First-principles data

Compound & Space group & System & Theory & Cell parameter a [angstrom] & Cell length c [angstrom] & Mean distance between the dopant and its 12 nearest neighbours [angstrom] & ΔV$_{atom}$/V$_{atom}$ [%] \\
\hline
BaAuSb & P6$_{3}$/mmc, no. 194 & point defect Rb$_{Ba}$, 1-in-8 replacement & r2SCAN meta-GGA & 4.758 & 9.632 & 3.679 & 0.453 \\